Calculated properties

Calculations on gaseous GaCl2(StBu) (name: (tert-butanethiolato)dichlorogallium) with G0W0@ωB97X-D3(BJ)//ωB97X-D3(BJ) (remark: not checked against measurements) yield a binding energy of occupied level 2 (counted from the highest, with levels of like energy grouped) of 10.8 eV, a binding energy of occupied level 3 (counted from the highest, with levels of like energy grouped) of 11.6 eV, a binding energy of occupied level 4 (counted from the highest, with levels of like energy grouped) of 11.6 eV, a binding energy of occupied level 5 (counted from the highest, with levels of like energy grouped) of 11.8 eV, a binding energy of occupied level 6 (counted from the highest, with levels of like energy grouped) of 12.3 eV and a binding energy of occupied level 7 (counted from the highest, with levels of like energy grouped) of 12.6 eV.
Calculations on gaseous ZnCl2(thf) (name: dichloro(tetrahydrofuran)zinc) with G0W0@ωB97X-D3(BJ)//ωB97X-D3(BJ) (remark: not checked against measurements) yield a binding energy of occupied level 2 (counted from the highest, with levels of like energy grouped) of 11.3 eV, a binding energy of occupied level 3 (counted from the highest, with levels of like energy grouped) of 11.7 eV, a binding energy of occupied level 4 (counted from the highest, with levels of like energy grouped) of 11.9 eV, a binding energy of occupied level 5 (counted from the highest, with levels of like energy grouped) of 12.5 eV, a binding energy of occupied level 6 (counted from the highest, with levels of like energy grouped) of 12.9 eV and a binding energy of occupied level 7 (counted from the highest, with levels of like energy grouped) of 13.4 eV.
Calculations on gaseous ZnF(acac) (name: (acetylacetonato)fluorozinc) with G0W0@ωB97X-D3(BJ)//ωB97X-D3(BJ) (remark: not checked against measurements) yield a binding energy of occupied level 2 (counted from the highest, with levels of like energy grouped) of 10.4 eV, a binding energy of occupied level 3 (counted from the highest, with levels of like energy grouped) of 12.1 eV, a binding energy of occupied level 4 (counted from the highest, with levels of like energy grouped) of 12.6 eV, a binding energy of occupied level 5 (counted from the highest, with levels of like energy grouped) of 13.0 eV, a binding energy of occupied level 6 (counted from the highest, with levels of like energy grouped) of 13.0 eV and a binding energy of occupied level 7 (counted from the highest, with levels of like energy grouped) of 13.6 eV.
Calculations on gaseous SbHF2 (name: difluorohydridoantimony) with G0W0@ωB97X-D3(BJ)//ωB97X-D3(BJ) (remark: not checked against measurements) yield a binding energy of occupied level 2 (counted from the highest, with levels of like energy grouped) of 14.0 eV, a binding energy of occupied level 3 (counted from the highest, with levels of like energy grouped) of 14.5 eV, a binding energy of occupied level 4 (counted from the highest, with levels of like energy grouped) of 14.8 eV, a binding energy of occupied level 5 (counted from the highest, with levels of like energy grouped) of 15.3 eV, a binding energy of occupied level 6 (counted from the highest, with levels of like energy grouped) of 15.7 eV and a binding energy of occupied level 7 (counted from the highest, with levels of like energy grouped) of 16.0 eV.
With G0W0@ωB97X-D3(BJ)//ωB97X-D3(BJ), we obtain for gaseous AlF(OH)2 (name: fluorodihydroxoaluminium) (remark: not checked against measurements) a binding energy of occupied level 2 (counted from the highest, with levels of like energy grouped) of 13.1 eV, a binding energy of occupied level 3 (counted from the highest, with levels of like energy grouped) of 13.2 eV, a binding energy of occupied level 4 (counted from the highest, with levels of like energy grouped) of 15.3 eV, a binding energy of occupied level 5 (counted from the highest, with levels of like energy grouped) of 16.4 eV, a binding energy of occupied level 6 (counted from the highest, with levels of like energy grouped) of 17.6 eV and a binding energy of occupied level 7 (counted from the highest, with levels of like energy grouped) of 18.3 eV.
Calculations on gaseous SnCl4(NHMe2) (name: tetrachloro(dimethylamine)tin) with G0W0@ωB97X-D3(BJ)//ωB97X-D3(BJ) (remark: not checked against measurements) yield a binding energy of occupied level 2 (counted from the highest, with levels of like energy grouped) of 11.3 eV, a binding energy of occupied level 3 (counted from the highest, with levels of like energy grouped) of 11.6 eV, a binding energy of occupied level 4 (counted from the highest, with levels of like energy grouped) of 11.9 eV, a binding energy of occupied level 5 (counted from the highest, with levels of like energy grouped) of 12.1 eV, a binding energy of occupied level 6 (counted from the highest, with levels of like energy grouped) of 13.4 eV and a binding energy of occupied level 7 (counted from the highest, with levels of like energy grouped) of 13.6 eV.